rev-vdW-DF2 run on Ti(NH)I4 on N/Ti-terminated TiN(100) finished: N-H bond length of the adsorbed species = 1.02 Å
rev-vdW-DF2 run on Mo(HCl)(NH2)Cl on Mo/N-terminated β-Mo2N(001) (remark: some starts fell apart, so it may be short-lived) finished: N-H bond length of the adsorbed species = 1.03 Å